Compound & Case & Functional & Remark & Distance between the attacked P and the leaving O [angstrom] & d(P–S) between the attacked atom and the S from the molecule [angstrom] & S–H distance (S from the molecule, H the transferred atom) [angstrom] & Leaving O–transferred H separation [angstrom] \\
\hline
phosphosilicate glass with one P to eight Si (modelled as Si32P4O74) & reaction P-O + H2S → P-SH + H-O of one molecule with one P-O bond, at one 1.58 Å bond picked as typical, with the attacked P bonded to 4 O, and the leaving O to 2 P at an angle of 132° to the bond, in the product & r2SCAN+rVV10 & the glass is a bond-switching model & 2.71 & 2.03 & 5.25 & 0.98 \\